Simulation summary

Q: What does rev-vdW-DF2 give for H transfer from adsorbed cyclo[CH2CH2CH2CHCH] to the Si-terminated PtSi(011) surface (indexed with b < a < c) to form adsorbed cyclo[CH2CH2CHCHCH] (remark: this method missed its lab check; no saddle, as the path falls straight to the products)?
A: The E_max(proposed path) − E(adsorbed reactant) is 1.12 eV and the maximum energy along the proposed reaction path, relative to the gas-phase reactant is -0.72 eV.

Q: What does HSE06 on r²SCAN geometries give for Si-site-doped SiGe (F-43m) with 7.3×10²⁰ Sb atoms per cm³ (3.12% of that sublattice) (ordered alloy, periodically repeated neutral dopants, lattice constants fixed at the undoped r2SCAN values, no SOC) (remark: this method missed its lab check)?
A: The electron optical mass (pristine host, rigid-band model, same carrier concentration) is 0.361 mₑ and the unscreened plasmon energy of the undoped host at matched electron density in the rigid-band approximation (RBA) is 1.67 eV.

Task: estimate the r²SCAN with semicore states result for an O atom (bonded to 1 In, 1 Ga and 1 Zn at 1.84 to 2.04 Å) in low-density amorphous InGaZnO4 (5.53 g/cm³) (pristine, quenched model 7) (remark: such values missed their lab check; a learned potential made the glass).
Answer: NQCC C_Q for ¹⁷O 5.67 MHz

Q: What does optB88-vdW//r²SCAN+rVV10 give for the reaction [C4H9O3P]H* + MoCl5 → [C4H9O3P]MoCl4* + HCl at a full inhibitor layer of butylphosphonic acid (bound by BuPO3H2 + H* → PC4H10O3* + H2; 5.1 per nm²), less one molecule per cell, on H-terminated Si(100)-(2×1), one H per surface dimer atom (1.18 nm² periodic slab model) (remark: not checked against measurements; from a constrained structure, not a true saddle; the true top may be higher)?
A: The transition-state energy referenced to the reactants at infinite separation is -0.07 eV and the reaction barrier from the adsorbed state is 0.81 eV.

Task: estimate the HSE06 + Boltzmann transport with a constant mean free path result for La4MgIr (#216) (r2SCAN-optimized geometry) (remark: not checked against measurements).
Answer: transverse orbital magnetoresistance ratio averaged over three axes for field times mean free path of 100 T nm 3.6 %, transverse orbital magnetoresistance ratio averaged over three axes for field times mean free path of 1000 T nm 100 %, longitudinal Lorentz-force magnetoresistance Δρ/ρ_0 (three-axis mean, B × mean free path = 100 T nm) 1.2 % and longitudinal Lorentz-force magnetoresistance Δρ/ρ_0 (three-axis mean, B × mean free path = 1000 T nm) 14 %

Task: estimate the harmonic transition-state theory on rev-vdW-DF2 result for the decomposition of surface-bound CH3CH(CH3)CH2C(CH3)CH3 to surface-bound CH3CH(CH3)CHC(CH3)CH3 and hydrogen adatom on Ru(0001) (remark: this method missed its lab check on barriers).
Answer: 200 °C forward rate constant, log10(k/s⁻¹) 10.6, 300 °C forward rate constant, log10(k/s⁻¹) 11.0, 400 °C forward rate constant, log10(k/s⁻¹) 11.3 and lg(k_rev/s⁻¹) at 300 °C, site-normalised, unit coverages 5.5

Task: estimate the LAK on r²SCAN geometries result for an O atom (neighbours Zn at 1.88 Å (which has 3 O), Zn at 1.90 Å (4 O), In at 2.07 Å (5 O); H at 2.27 Å; 2.27 Å from the defect) at an O vacancy holding two H (charge +1; as two H on metals; the missing O was bonded to 1 In and 3 Zn; nearest metals Zn at 1.8 Å, Zn at 2.1 Å, In at 2.1 Å, Zn at 2.6 Å and Zn at 3.5 Å) in amorphous In-Ga-Zn-O (In:Ga:Zn = 1:1:2) (remark: a learned potential made the glass; this form is never the stable one in HSE06).
Answer: ¹⁷O a_iso -20.2 MHz, ¹⁷O hyperfine principal value (smallest in magnitude) -3.5 MHz, ¹⁷O HFC tensor principal value of intermediate magnitude -3.8 MHz and ¹⁷O hyperfine principal value (largest in magnitude) -53.3 MHz

Task: estimate the CCSD(T)//ωB97X-D3(BJ) result for the gas-phase dissociative ionization e⁻ + AlMe3(OH2) → AlMe3⁺ + H2O + 2 e⁻ (remark: not checked against measurements).
Answer: thermochemical onset at 0 K 9.64 eV

Q: What does rev-vdW-DF2 give for surface-bound HfBr4 on (210)-oriented HfSi (silicon termination, axial lengths b < c < a)?
A: The d_min(Hf–Si), adsorbate Hf to surface Si is 2.67 angstrom, the d_min(Hf_ads-Hf_surf) is 3.32 angstrom, the d_min(Br–Hf), adsorbate Br to surface Hf is 2.67 angstrom and the maximum Hf–Br bond distance in the adsorbate is 2.71 angstrom.

Task: estimate the HSE06 ΔSCF on r²SCAN+rVV10 geometries result for a surface Hf atom (bonded to 5 O; 0.9 Å below the surface's top heavy atom; one of 4 alike) of bare (001) surface of monoclinic HfO2 (remark: its lab check passed, but had no case like this; the surface is metastable, as it has a lower form; its calibration, in a metal, may not carry over; less sure for a transition metal in a compound).
Answer: Hf 4f7/2 binding energy (referenced to the vacuum level, calibrated to one measured line) 22.15 eV

Task: estimate the PBE0-D3(BJ)/SMD//B3LYP-D4 with no outer waters result for the aqueous half-reaction [TeOF5]⁻ + 2 H⁺ + 2 e⁻ ⇌ [TeF5]⁻ + H2O (remark: the same calculation in ωB97M-V/SMD missed its lab check; the method's mean absolute error on like measurements is 0.38 V).
Answer: E°_red (vs. SHE) 1.37 V

Q: What does LAK on r²SCAN geometries give for a Ga atom (neighbours O at 1.88, 1.91 and 1.96 Å; nearest metal Zn at 2.94 Å; 1.93 Å from the defect) with the most spin in its sphere at an O vacancy (charge +1; the missing O was bonded to 1 In, 1 Ga and 1 Zn; nearest metals Ga at 1.9 Å, Zn at 2.0 Å, In at 2.9 Å, Ga at 3.1 Å and Ga at 3.2 Å) in amorphous In-Ga-Zn oxide (In:Ga:Zn = 1:2:1) (remark: a learned potential made the glass; this form is never the stable one in HSE06)?
A: The s contribution to the local spin moment in the PAW sphere is 0.120 electrons, the p-projected spin density integrated over the atomic PAW sphere is 0.101 electrons and the d spin density integrated over the atom's PAW sphere is 0.006 electrons.

Task: estimate the B2GP-PLYP-D3(BJ)//ωB97X-D3(BJ) result for ion-pair production in the gas phase (e + PdO(OH) → Pd(OH)⁺ + O⁻ + e) (remark: not checked against measurements).
Answer: thermochemical onset at 0 K 10.33 eV

Task: estimate the r²SCAN+rVV10 result for Mg-doped layered hexagonal ZnO (33.3% of cation sites, layers held flat) (ε_xx = ε_yy = 0% referred to the wurtzite phase's (0001) plane, one SQS realization, Zn32Mg16O48) (remark: not checked against measurements).
Answer: total energy relative to the wurtzite-structure film 201.1 meV per formula unit

Q: What does B2GP-PLYP-D3(BJ)//ωB97X-D3(BJ) give for dissociative electron attachment to gas-phase ReO3(OH) producing ReO3⁻ and OH (remark: not checked against measurements)?
A: The thermochemical onset at 0 K is 1.32 eV.

Q: What does transition-state theory on rev-vdW-DF2 give for one adsorbed Ir atom on the bare (110) surface of RuAl (remark: the same calculation in r2SCAN+rVV10 missed its lab check on barriers)?
A: The hop frequency per pathway in the easiest direction at 25 °C is 9.4 s⁻¹, the hop frequency per pathway in the easiest direction at 100 °C is 1800 s⁻¹, the hop frequency per pathway in the easiest direction at 250 °C is 710000 s⁻¹ and the hop frequency per pathway in the easiest direction at 400 °C is 2e+07 s⁻¹.